- gaseous ClNO2, name: nitryl chloride: G0W0@ωB97X-D3(BJ)//ωB97X-D3(BJ) (remark: not checked against measurements) electron binding energy of occupied level 9, numbered downward from the highest with degenerate levels taken together 21.9 eV, electron binding energy of occupied level 10, numbered downward from the highest with degenerate levels taken together 27.6 eV, electron binding energy of occupied level 11, numbered downward from the highest with degenerate levels taken together 34.4 eV, electron binding energy of occupied level 12, numbered downward from the highest with degenerate levels taken together 39.6 eV
- gaseous SiMeI3, name: triiodo(methyl)silane: G0W0@ωB97X-D3(BJ)//ωB97X-D3(BJ) (remark: not checked against measurements) electron binding energy of occupied level 9, numbered downward from the highest with degenerate levels taken together 21.2 eV, electron binding energy of occupied level 10, numbered downward from the highest with degenerate levels taken together 22.3 eV, electron binding energy of occupied level 11, numbered downward from the highest with degenerate levels taken together 23.3 eV